With PBEsol, we obtain for PtNi$_{3}$Ge$_{2}$Si$_{2}$ [Amm2] an average DOS within approximately ±0.2 eV of the Fermi level of 0.305 states/eV per atom.

With LDA, we obtain for CoNiAl$_{2}$ [P4/mmm] an average DOS within approximately ±0.2 eV of the Fermi level of 0.547 states/eV per atom and a ⟨v$_{F}$⟩ of 3.951 10⁵ m/s.

Calculations on AgCu$_{2}$Pt [F$\bar{4}$3m] (at 6 GPa) with MS2 yield an average DOS within approximately ±0.2 eV of the Fermi level of 0.307 states/eV per atom and a ⟨v$_{F}$⟩ of 8.308 10⁵ m/s.

Calculations on W$_{3}$Re [Immm] (+3% uniaxial deformation along [001]) with LDA yield an average DOS within approximately ±0.2 eV of the Fermi level of 0.656 states/eV per atom and a ⟨v$_{F}$⟩ of 6.125 10⁵ m/s.